Calculations on hexagonal TaRe<sub>4</sub>N<sub>3</sub> [P-6m2] with DFT-r2SCAN yield a G of 222 GPa and an elastic modulus of 561 GPa. With DFT-r2SCAN, we obtain for triclinic Ir<sub>3</sub>O<sub>7</sub> [P-1] a G of 77 GPa and an elastic modulus of 202 GPa. Calculations on orthorhombic PbDyCuSe<sub>3</sub> [Pnma] with DFT-r2SCAN yield a G of 26 GPa and an elastic modulus of 67 GPa. With DFT-r2SCAN, we obtain for orthorhombic Sm<sub>2</sub>O<sub>2</sub>(CO<sub>3</sub>) [Cmcm] a G of 61 GPa and an elastic modulus of 159 GPa. Calculations on orthorhombic Mg(NH<sub>2</sub>)F [Pmm2] with DFT-r2SCAN yield a G of 12 GPa and an elastic modulus of 31 GPa. With DFT-r2SCAN, we obtain for monoclinic ordered PtSn<sub>0.25</sub>Si<sub>0.75</sub> [P2<sub>1</sub>] a G of 41 GPa and an elastic modulus of 114 GPa. Calculations on cubic V<sub>7</sub>Te [Im-3m] with DFT-r2SCAN yield a G of 72 GPa and an elastic modulus of 192 GPa. Calculations on trigonal Mg<sub>6</sub>Pd<sub>5</sub>HfBr<sub>36</sub> [P321] with DFT-r2SCAN yield a G of 8 GPa and an elastic modulus of 20 GPa.